LDA predicts that a (001)-oriented surface of orthorhombic Sn<sub>2</sub>Zn<sub>2</sub>Y [Cmcm] (t<sub>film</sub> = 4.3 Å) has a vacuum work function of 4.25 eV.
PBEsol predicts that monoclinic GaRbP [C2/m] has a heat of formation of -0.40 eV atom⁻¹.
PBEsol+DMFT gives double perovskite CoFeLa<sub>2</sub>O<sub>6</sub> [R-3] a largest paramagnetic-state d-shell local moment at long times of 4.519 μB and a maximum instantaneous local moment of a d shell of 4.575 μB.
AM05 gives a (0001)-oriented surface of hexagonal Pt<sub>3</sub>V [P6<sub>3</sub>/mmc] (t<sub>film</sub> = 8.9 Å) (remark: doubtful: it includes the strain energy of another functional's geometry) a surface energy of 2.08 J/m^2.
r2SCAN predicts that a (110)-oriented surface of monoclinic Ge<sub>2</sub>Si<sub>3</sub> [C2/c] (4.7 Å layer with hydrogen surface passivation) has a CBM depth below vacuum of 2.62 eV.
r2SCAN+D3(BJ) gives trigonal Pt<sub>2</sub>ZrSe<sub>4</sub>Te<sub>2</sub> [P3m1] an a of 3.820 angstrom and a lattice parameter c of 16.97 angstrom.
TASK predicts that a sheet of Ga2TeSe [Pnma] (2 layers) has a VBM depth below vacuum of 5.37 eV.
PET-OMat-S (machine-learned potential) predicts that an As substitutional on Te (AsTe) (next to 3 Hf) in a sheet of TiHf<sub>2</sub>Se<sub>2</sub>Te<sub>4</sub> (1/12 substitution) has a substitution energy E<sub>sub</sub> of 0.88 eV.
HISS+SOC predicts that the (110) surface of SrPtO3 [Cmcm] (9.2 Å film) has a calculated electronic band gap of 2.54 eV.
rev-vdW-DF2 predicts that trigonal Al<sub>6</sub>Zn<sub>3</sub>La<sub>2</sub> [P31m] has a near-Fermi-level density of states (DOS, window half-width ≈ 0.4 eV) of 0.294 states/eV per atom.
LAK gives orthorhombic TaSr<sub>2</sub>BaN<sub>3</sub> [Amm2] (remark: doubtful: it includes the strain energy of another functional's geometry) a heat of formation of -1.03 eV atom⁻¹.
r2SCAN predicts that a (110)-oriented surface of monoclinic Sc<sub>7</sub>Y<sub>3</sub> [C2/m] (t<sub>film</sub> = 9.0 Å) has a near-Fermi-level density of states (DOS, window half-width ≈ 0.2 eV) of 2.030 states/eV per atom.
PBEsol predicts that rhombohedral WMo<sub>3</sub>O<sub>6</sub> [R3] has a heat of formation of -1.81 eV atom⁻¹.
LDA gives the (11-20) surface of TlCrVI6 [P312] (14.2 Å film) a net magnetization of 0.67 μB per atom.
SOGGA predicts that a neutral Ga vacancy (8-fold site) in Sc5PdGa4 [P4/mmm] (40-atom cell, from the pure elements) (remark: doubtful: it includes the strain energy of another functional's geometry) has a defect formation energy of 1.61 eV.
HISS predicts that a slab cut parallel to the (100) plane of Ta<sub>2</sub>ZrHfSi<sub>2</sub> (approximately 8 Å thick, with Ti on the outermost Ta sites) has a vacuum work function of 4.06 eV.
PBEsol+DMFT gives a Cu substitutional on Ni (CuNi) in orthorhombic NiP<sub>2</sub> [Pnnm] (1/8 substitution) a largest paramagnetic-state d-shell local moment at long times of 0.060 μB and a maximum instantaneous local moment of a d shell of 1.041 μB.
r2SCAN predicts that a neutral Nb vacancy (site 1 of 3) in LiNb4O6 [Pmmm] (33-atom cell) has a mean outward relaxation of the nearest neighbours around the defect of 0.051 angstrom and a largest host-atom relaxation distance of 0.107 angstrom.
PBEsol gives a neutral native Ag interstitial (Ag<sub>i</sub>) in tetragonal ZnAgYLa [P4mm] (relative to the pure elements, supercell of 32 atoms) a defect formation energy of 1.20 eV.
HSE06 predicts that the (100) surface of HfNb2Sn [P21/m] (4.2 Å film) has a calculated electronic band gap of 0.00 eV.
MACE-MPA-0 (machine-learned potential) gives Ti2GeO6 [C222] (remark: doubtful: the cell and its end members may not have kept one structure) an alloy formation enthalpy from the P6222 parent compounds TiO<sub>2</sub> and GeO<sub>2</sub> of -23.02 meV/atom.
HSE06 predicts that Hf3ZrSe4H8 [R3m] has an alloy formation enthalpy from the R3m parent compounds HfSeH<sub>2</sub> and ZrSeH<sub>2</sub> of -0.426 meV/atom.
r2SCAN predicts that triclinic Ta<sub>2</sub>In<sub>2</sub>CO<sub>7</sub> [P-1] (near configuration) has an E<sub>int</sub> of the pair (< 0 for attraction) of -5.162 eV.
PBEsol predicts that a P substitutional on N (PN) (next to 3 W and 3 Y) in orthorhombic WYN<sub>2</sub> [Pnma] (1/16 substitution) has a calculated electronic gap between occupied and empty levels of 0.000 eV.